Computed values

| crystal | symmetry | system | lab value | theory | result |
|---|---|---|---|---|---|
| alpha-cristobalite GeO$_2$ (001) surface | #92 | 11.0 Å thick film | bulk GeO2 (rutile, P42/mnm): band gap 4.68 eV | HSE03 | calculated smallest direct gap 3.440 eV |
| Y$_3$InGa$_3$AlN$_8$ | #6 | - | - | PET-MAD-S 1.6+D3(BJ) (machine-learned potential) | formation energy -1.03 eV per atom |
| CuPt-ordered InGaP2 | R3m | (11-20) surface, 6.1 Å film | bulk Ga0.5In0.5P (CuPt-ordered, R3m): band gap 1.85 eV (298 K, ordered alloy, smallest gap observed) | PBEsol | calculated smallest direct gap 0.747 eV |
| Li2MgMn3O8 | R-3m | Fe substituting for Mn, 1 in 6 | - | PBE | calculated gap between filled and empty levels 0.000 eV; calculated widest gap near the Fermi level 0.236 eV |
| Fe$_3$Co (100) surface | #51 | 4.0 Å thick film | - | LDA | work function 4.78 eV |
| CdZnSSe (11-20) surface | #160 | 6.0 Å thick film | - | HSE06@PBE | ionization potential 6.42 eV |
| 3C-GeC | - | substitutional phosphorus on the carbon site, 6.25% P substitution | - | PBEsol | calculated widest gap near the Fermi level 0.944 eV; calculated gap between filled and empty levels 0.000 eV |
| Co$_2$NiSi$_6$ (100) surface | #71 | 3.8 Å thick film | - | PBEsol | work function 4.79 eV |
| Zr$_3$CN$_2$ | #71 | - | - | PBEsol | density of states within about 0.2 eV of the Fermi level 0.294 states/eV per atom |
| Cd$_2$PCl | - | (11-20) film, around 9 Å in thickness, indices relative to the ordered structure's axes, outermost P exchanged for As | - | PBE | ionization potential 5.13 eV |
| TaW | Pm-3m | - | - | PET-OMat-S (machine-learned potential) | formation energy -0.09 eV per atom |
| W$_2$Mo$_2$S$_5$Se$_3$ | #156 | neutral antisite selenium on the sulfur sublattice (site 3 of 5), supercell size: 36 atoms, reference: pure elements | - | PBE+D3(BJ) | formation energy 0.56 eV |